Simulation summary

TiSi2N4 (P-3m1) by r²SCAN -> B$_{0}$ 103 GPa
MgNiIr$_{5}$CdB$_{2}$ (#10), (10$\bar{1}$) surface, no spin by r²SCAN -> surface energy per unit area 2.08 J/m2
TiNb$_{2}$C$_{2}$ (#166) by r²SCAN -> B$_{0}$ 236 GPa
Ba$_{3}$Ga$_{3}$Ge$_{2}$NbO$_{14}$ (#150) by GGA-PBEsol -> B$_{0}$ 92 GPa
PbCu4Au3O12 (Im-3) by r²SCAN -> G 81 GPa, Young's modulus of elasticity 212 GPa
Ba$_{6}$Hf$_{4}$Nb$_{4}$O$_{19}$ (#139) by r²SCAN -> atomic volume 14.6 Å3/atom
LiCu$_{3}$MgSi$_{2}$S$_{7}$ (#9) by r²SCAN -> G 28 GPa, Young's modulus of elasticity 75 GPa
Na$_{2}$BiSbO$_{6}$ (#14), (100) surface by the study of adsorption in HSE06+D4 (starting from r²SCAN's structures) -> HSE06+D4 adsorption energy of hydrogen -2.22 eV
PtHfS$_{4}$ (#164) by r²SCAN+rVV10 -> atomic volume 20.6 Å3/atom
Ga$_{5}$Pu$_{3}$O$_{12}$ (#230) by HSE -> computed band gap 1.99 eV
CaAl2Si2-type BaMg$_{2}$As$_{2}$ by HSE -> computed band gap 1.67 eV
La15Ge9O (P63mc) by r²SCAN -> volumetric mass density 6.27 g cm⁻³, formation energy ΔE$_{cp}$ relative to the most competing phases 33 meV per atom, E$_{coh}$ per atom 4.90 eV per atom, D(E$_{F}$) 0.58 per eV per atom
hexagonal ditungsten trinitride by r²SCAN -> volumetric mass density 11.80 g cm⁻³, E$_{coh}$ per atom 6.25 eV per atom, D(E$_{F}$) 0.371 per eV per atom
CaNiO$_{3}$ (#148) by r²SCAN+U+rVV10 -> magnetization M 0.00 μ_B/atom
ZnInAl$_{4}$As$_{5}$Te (#26) by r²SCAN -> volumetric mass density 4.44 g cm⁻³, formation energy ΔE$_{cp}$ relative to the most competing phases 26 meV per atom, E$_{coh}$ per atom 3.46 eV per atom
niobium(III) nitride (#189), (10$\bar{1}$1) surface, slab: large by the study of adsorption in BEEF-vdW (on RPBE's structures) -> Bayesian error estimate σ for the adsorption energy of hydrogen (BEEF-vdW) 0.06 eV, Bayesian error estimate σ for the adsorption energy of nitrogen (BEEF-vdW) 0.23 eV, Bayesian error estimate (BEEF-vdW) for the difference in hydrogen and nitrogen adsorption energies 0.19 eV